Calculated properties

Within r2SCAN+rVV10, the (001) surface plane of AgTe2Tl3 in P21/c is found to have a specific surface energy of 0.39 J/m². The (01-12) surface plane of BiIn2Te in R-3m was studied in r2SCAN+rVV10, where its specific surface energy equals 0.61 J/m². The (01-18) surface plane of Hf5Sn2 in R-3m was studied in r²SCAN, where its specific surface energy equals 1.58 J/m². Within r²SCAN, the (100) surface plane of BaCd3Mg12Te16 in I-43m is found to have a specific surface energy of 0.52 J/m². The (130) surface of KTb2CuS4 in Cmcm was studied in r²SCAN (remark: may be polar), where its specific surface energy equals 0.73 J/m². Within r²SCAN, the (11-20) surface plane of GaRhTa in P63/mmc is found to have a specific surface energy of 2.06 J/m². Within r²SCAN, the (001) surface of LiBaN in P42/mmc is found to have a specific surface energy of 0.58 J/m². Within r²SCAN, the (21-31) surface plane of Ge4HfNi6 in P-6m2 (no spin) is found to have a specific surface energy of 1.67 J/m². The (11-23) surface plane of Fe3Mo2Si in P63/mmc was studied in r²SCAN, where its specific surface energy equals 2.95 J/m². The (100) surface plane of Th6Mn23-type Fe23Y6 in Fm-3m was studied in r²SCAN, where its specific surface energy equals 1.58 J/m². The (100) surface plane of half-Heusler MnNiSb in F-43m was studied in r²SCAN, where its specific surface energy equals 1.47 J/m². The (10-11) surface plane of HfNZr in P3m1 was studied in r²SCAN, where its specific surface energy equals 1.66 J/m².